{"formula": "Hf3Ca deposited on amorphous HfO2", "xc": "r²SCAN", "remark": "a learned potential made the glass; this method failed a lab check: effective work function on HfO₂", "effective work function of the metal on the dielectric [eV]": 3.29}
{"formula": "hexagonal GaN(10-10)/Sr3P2O8(0001) heterojunction", "xc": "r2SCAN+rVV10 with HSE06 band edges", "valence band offset (film relative to the substrate) [eV]": 2.73, "conduction band offset (film relative to the substrate) [eV]": -1.61}
{"formula": "BaF2(110)/Ca2Si(011)", "xc": "r2SCAN+rVV10", "work of separation per unit area [J m-2]": 1.03, "shortest film–substrate distance [Å]": 2.28, "interface dipole Δ [eV]": -1.94}
{"formula": "Li2PdO2(001)/trigonal SiO2(01-11) heterojunction", "xc": "r2SCAN+rVV10 with HSE06 band edges", "valence band offset (film relative to the substrate) [eV]": 3.48, "conduction band offset (film relative to the substrate) [eV]": -1.14}
{"formula": "Re(0001) bonded to ZrO2(101) (tetragonal zirconia type)", "xc": "r2SCAN+rVV10", "interfacial separation [Å]": 1.64}
{"formula": "Fm-3m InTe(100) on F-43m AlAs(110)", "xc": "r2SCAN+rVV10 with HSE06 band edges", "remark": "this method failed a lab check: a barrier's change between two metals on one substrate", "n-type barrier height [eV]": 0.974, "p-type barrier height [eV]": 1.01}
{"formula": "Fm-3m PbSe(110) on P21/m ZrS3(001)", "xc": "r2SCAN+rVV10 with HSE06 band edges", "valence band offset (film relative to the substrate) [eV]": 1.78, "conduction band offset (film relative to the substrate) [eV]": 0.126}
{"formula": "GaAs(110) with a Cd overlayer", "xc": "r²SCAN", "areal energy density of the interface [J m-2]": 0.647}
{"formula": "ScGe2(010)/Pd(100)", "xc": "r2SCAN+rVV10", "work of separation per unit area [J m-2]": 4.68, "shortest film–substrate distance [Å]": 2.55, "work function difference (film minus the substrate) [eV]": -0.0962}
{"formula": "Zn0.4375Cd0.5625Se/Zn0.125Cd0.25Mg0.625S0.5Se0.125Te0.375 heterojunction, pseudomorphic on InP(001)", "xc": "HSE06+SOC", "conduction band offset (second layer relative to the first layer) [eV]": 0.702, "valence band offset (first layer relative to the second layer) [eV]": -0.209, "computed band gap Eg of the first layer [eV]": 1.68, "computed band gap Eg of the second layer [eV]": 2.18}
{"formula": "ThSe2(100)/hexagonal MoTe2(0001) heterojunction", "xc": "r2SCAN+rVV10 with HSE06 band edges", "valence band offset (film relative to the substrate) [eV]": -0.815, "conduction band offset (film relative to the substrate) [eV]": -0.973}
{"formula": "BeS(111)B/Si(111), coincidence cell 3", "xc": "r2SCAN+rVV10", "shortest film–substrate distance [Å]": 2.10}
{"formula": "δ-NbN(100)/cubic HfO2(111) stack", "xc": "r2SCAN+rVV10 with HSE06 band edges", "remark": "this method failed a lab check: a barrier's change between two metals on one substrate", "n-type barrier height [eV]": 0.768, "p-type barrier height [eV]": 4.66}
{"formula": "Sc3InN(100)/SrCaSn(100)", "xc": "r2SCAN+rVV10", "shortest film–substrate distance [Å]": 2.58, "interface dipole Δ [eV]": 1.66}
{"formula": "Cr(110) on LiCl(001) (rock salt structure)", "xc": "r2SCAN+rVV10", "remark": "this method failed a lab check: a work of adhesion's change between two substrates", "interface separation energy [J m-2]": 0.520, "adhesion work (no more than twice the surface energy of the metal) [J m-2]": 0.516, "contact angle [°]": 147}
{"formula": "MgGeAs2(001)/TiNiSn(100) heterojunction", "xc": "r2SCAN+rVV10 with HSE06 band edges", "valence band offset (film relative to the substrate) [eV]": 0.400, "conduction band offset (film relative to the substrate) [eV]": 1.32}